First-principles data

Formula & Case & Functional & Remark & Result \\
\hline
amorphous HfO2 with 6.7 OH per nm² & reaction Hf(NMe2)4 → HfC8H24N4(H)* (in which the surface's O-H bond parts, with what it took from the surface in brackets; Hf(NMe2)4 = tetrakis(dimethylamido)hafnium) at a full inhibitor layer of phenylphosphonic acid (bound by PhPO3H2 + OH* → PC6H5O3* + H* + H2O; 3.3 per nm²), less one molecule per cell,, 1.19 nm² cell, gas at 10 Pa & transition-state theory on HSE06-D3(BJ)//r2SCAN+rVV10 & not checked against measurements; from a constrained structure, not a true saddle; one patch of a glass that a learned potential made; the product can fall back, so it assumes a further step that takes 1 s; the top may be a constrained point on the way into the layer; with estimated vibrations & log10 of the net rate per site in s⁻¹, ignoring competing reactions (150 °C) -8.5; log10 of the net rate per site in s⁻¹, ignoring competing reactions (250 °C) -10.8; log10 of the net rate per site in s⁻¹, ignoring competing reactions (350 °C) -12.4 \\
bare TiN(100) & bis(N,N'-diisopropylacetamidinato)manganese adsorbed on a full inhibitor layer of aniline (bound by aniline → C6H6N* + ½ H2; 4.5 per nm²), less one molecule per cell,, 1.78 nm² cell, gas at 10 Pa & transition-state theory on rev-vdW-DF2//r2SCAN+rVV10 & not checked against measurements; with estimated vibrations & log10 of the equilibrium fractional coverage by the intact molecule, ignoring reactions (250 °C) -10.2 \\
a-SiO₂ with an OH site density of 4.1 sites/nm² & reaction O-[C3H9Si]* + AlH3(NMe3) → O-AlH2(NMe3)* + [C3H9Si]H (AlH3(NMe3) = trihydrido(trimethylamine)aluminium) at a full inhibitor layer of (dimethylamino)trimethylsilane (bound by SiMe3(NMe2) + H* → SiC3H9* + C2H7N; 2.8 per nm²), less one molecule per cell,, 1.45 nm² of surface per supercell & optB88-vdW//r2SCAN+rVV10 & not checked against measurements; one patch of a glass that a learned potential made; the slab has a lower form & reaction energy (from the separated reactants to the adsorbed products) -1.10 eV; reaction energy (from the separated reactants to the separated products) -0.35 eV \\
bare Ru(0001) & reaction C2H5S2* → C2H4 + HS* + S* at a full inhibitor layer of 1,2-ethanedithiol (bound by ethanedithiol → C2H5S2* + ½ H2; 3.2 per nm²), 1.57 nm² cell & r2SCAN+rVV10 & - & S-C distance at the transition state (a bond that the reaction breaks) 2.14 Å; lower bound on the transition state's imaginary frequency 342 cm-1; zero-point correction to the activation barrier -0.07 eV \\
clean (110) surface of tungsten & reaction MoOCl4 → MoOCl3* + Cl* at a full inhibitor layer of butanethiol (bound by BuSH → C4H9S* + ½ H2; 6.1 per nm²), 1.48 nm² of surface per supercell & rev-vdW-DF2//r2SCAN+rVV10 & not checked against measurements; the inhibitors move aside, over an unknown barrier & reaction energy (from the separated reactants to the adsorbed products) -0.46 eV \\